Compound  System  Method  Remark  Result
O at an interstitial site in amorphous In-Ga oxide (In:Ga = 2:1 at. ratio)  site with a peroxide configuration at q = 0, O–Ga and O–In bonds of 1.90 and 2.28 Å on one O and 1.89 and 2.48 Å on the other, respectively, EF at the CBM, referenced to ½O2  HISS  a learned potential made the glass; not checked against measurements, and a related check on crystals missed; a single hole may be bound too weakly; one site in one model; a lower form of another sort isn't counted  formation energy at charge -1 0.17 eV
non-crystalline InGaZnO4  one He atom, at one cell's bottleneck, in a ring of 1 Ga, 1 In, 2 Zn and 4 O atoms, centred 1.58 Å from the nearest atom of the undisturbed glass, closest contact He to Zn 1.85 Å  rev-vdW-DF2 on r2SCAN+rVV10 geometries  not checked against measurements; a learned potential made the glass  ETS − E_gas for permeation (TS: highest point of the easiest path through the glass, gas: free-gas reference state) 1.83 eV; activation energy for diffusion, from the most stable site to the top of the easiest path through the glass 1.58 eV